r2SCAN run on amorphous InGaZnO4, In atom (with a share of the trapped electrons; neighbours O at 2.16, 2.35, 2.35 and 2.64 Å; nearest metal Ga at 3.28 Å; 3.98 Å from the defect) at interstitial H (charge -1; as a hydroxyl; nearest metals In at 2.4 Å, Zn at 2.5 Å, Ga at 2.6 Å, Zn at 2.9 Å and In at 3.0 Å) (remark: such values missed their lab check, which had only other elements; a learned potential made the glass; the structure isn't a minimum in HSE06; it may ionize in a larger cell; metals trap two of the electrons, and in HSE06 such forms are almost never as stable as charge +1) finished: ¹¹⁵In nuclear quadrupole coupling constant (C_Q) = -188 MHz, ηQ = 0.53